Calculated properties

Formula; Case; Functional; Remark; Result
amorphous SiO2; reaction Si-O + HCl → Si-Cl + H-O of one molecule with one Si-O bond, at one 1.62 Å bond picked as typical, with the attacked Si bonded to 4 O, and the leaving O to 2 Si at an angle of 142° to the bond; rev-vdW-DF2 on r2SCAN+rVV10 geometries; "the same calculation in r2SCAN+rVV10 missed its lab check on reaction energies; a learned potential made the glass"; energy of reaction from the separated gas molecule and glass, negative when energetically favored 1.06 eV
the gas-phase dissociative ionization e⁻ + MoO2H2 → Mo(O)H2⁺ + O + 2 e⁻; -; r2SCAN-D4//ωB97X-D3(BJ); not checked against measurements; thermochemical threshold at 0 K 15.07 eV
Co substituting for Si at the Σ3 (112)[1-10] symmetric tilt grain boundary in fluorite CoSi2; substituting on the most open Si site, one antisite atom per 1.04 nm²; r²SCAN; "not checked against measurements; the antisite atom relaxes over 1 Å off that site"; energy change on moving the solute from a substitutional site in bulk CoSi2 to the segregation site 0.25 eV
Ti(NH3)Br2 on the mixed nitrogen/titanium-terminated TiN (100) surface; -; optB88-vdW//rev-vdW-DF2; the same calculation in rev-vdW-DF2 missed its lab check; formation energy taking Ti(s), HBr(g), NH3(g) and H2(g) as the reference states -5.01 eV
the aqueous cleavage of the Ti-O bond of Ti(OH)3-OTi(OH)3 (a cluster model of TiO2) by HF with H3O⁺; 3 further explicit waters, etchant at 1 mol/L, its parts already together, a path on which the metal first binds the new group; ωB97M-V/SMD//B3LYP-D4; "this method missed its lab check; includes the metal's uptake of water; the metal may hold too few waters; forms with a further bridge, which can be much lower, were left out"; "Gibbs free energy of the reactant complex relative to the separated reactants at 25 °C -26.9 kJ mol⁻¹; G_rel of the Ti–F bond-forming, H-transfer transition state TS1 (25 °C, zero at separated reactants) -26.0 kJ mol⁻¹; relative free energy ΔG of IM1 at 25 °C (bond still intact, new ligand other than water at the metal centre, separated reactants taken as zero) -69.2 kJ mol⁻¹; Gibbs energy ΔG of transition state 2 (transfer of hydrogen) relative to the infinitely separated reactants at 25 °C -33.2 kJ mol⁻¹; Gibbs free energy of the second intermediate (bond intact, new non-water ligand on the metal) relative to the separated reactants at 25 °C -41.0 kJ mol⁻¹; ΔG(TS3, Ti–O cleavage) vs. separated reactants at 25 °C -16.2 kJ mol⁻¹"
amorphous In-Ga-Zn-O (In:Ga:Zn = 2:1:2); "O atom (bonded to 1 In, 1 Ga and 2 Zn; 2.79 Å from the defect) at interstitial H (charge -1; as H on metal; nearest metals Zn at 1.5 Å, Zn at 1.9 Å, Zn at 2.3 Å, In at 2.7 Å and Zn at 3.3 Å)"; HSE06 on r2SCAN geometries; "such values missed their lab check; a learned potential made the glass; usually not the lowest form at this charge; includes a lasting rearrangement of the glass"; ¹⁷O C_Q -2.97 MHz
a free-standing (100) film of 6 cation layers cut from monoclinic (P21/c) HfO2; with 1 HCl taken up on each face per 27 Å² cell; LDA on r2SCAN+rVV10 geometries; not checked against measurements; "surface energy (mean of both faces, relative to the crystal and free HCl at 0 K) 0.7 J/m^2; energy with respect to the bulk monoclinic (P21/c) phase and isolated HCl at 0 K 194.3 meV per cation; E_ads per HCl on the clean slab (negative if exothermic) -2.290 eV"
bare (0001) face of ruthenium; "reaction C6H15O3Si* + H2O → Si(nPr)(OMe)3 + OH* at a full inhibitor layer of trimethoxy(propyl)silane (bound by Si(nPr)(OMe)3 → SiC6H15O3* + ½ H2; 1.9 per nm²), 1.57 nm² supercell"; rev-vdW-DF2//r2SCAN+rVV10; r2SCAN+rVV10 missed its lab check on layers' densities and losses; "Ea from the adsorbed state 0.96 eV; ETS relative to the separated reactants 0.69 eV; reaction energy from the separated reactants to the adsorbed products -0.51 eV; net reaction energy with reactants and products at infinite separation 0.42 eV; ΔE_des (gaseous product) 0.93 eV"
adsorbate-free Cu (111) facet; "surface Cu atom (bonded to 9 Cu, and to S of the adsorbate; 0.1 Å above the adsorbate-free surface's top heavy atom) beside intact adsorbed thiophene, adsorbed at an areal density of 1.14/nm²"; r2SCAN on r2SCAN+rVV10 geometries; -; "Bader charge on Cu in the ground state 0.06 e; Cu Bader charge (core-hole state, incl. hole charge) 0.55 e"
gas-phase reaction Ga(Me-amd) + H2O → Ga(OH) + HMe-amd; Me-amd: N,N'-dimethylacetamidinato; transition-state theory on CCSD(T)//PBE0-D3(BJ); "not checked against measurements; the saddle lies below the separated products; the reactants first form a complex; the barrier from the reactants' complex may be much higher"; "log10 of the rate per molecule in s⁻¹ at a co-reactant partial pressure of 100 Pa and 200 °C 3.4; log10 of the rate per molecule in s⁻¹ at a co-reactant partial pressure of 100 Pa and 300 °C 3.1; log10 of the rate per molecule in s⁻¹ at a co-reactant partial pressure of 100 Pa and 400 °C 3.0"
gas-phase dissociation GaMe2(CF3)⁻ → GaMe2⁻ + CF3; -; ωB97M-V//ωB97X-D3(BJ); not checked against measurements; E_diss at 0 K 2.95 eV
bare Mo(110); full inhibitor layer of tris(dimethylamino)(methyl)silane (bound by SiMe(NMe2)3 → SiC5H15N2* + C2H6N*), 1.54 nm² cell, 1.3 molecules per nm²; r2SCAN+rVV10; -; surface work function 2.78 eV